DFT results

Calculations on SiH2Cl2(ads) on clean Ru(10-10) (non-dissociative adsorption, θ = 1.09 nm⁻²) with rev-vdW-DF2 (remark: at best metastable, as a reacted form is lower in r2SCAN+rVV10) yield a shortest bond from adsorbate Cl to surface Ru of 2.55 Å.

With rev-vdW-DF2, we obtain for AlCl4 on the Al/Ru-terminated (110) surface of RuAl (remark: some starts fell apart, so it may be short-lived) a shortest Cl–Ru bond length between adsorbate and surface of 2.53 Å, a shortest Cl–Al bond length between adsorbate and surface of 2.83 Å and a largest Al-Cl bond length inside the adsorbate of 2.22 Å.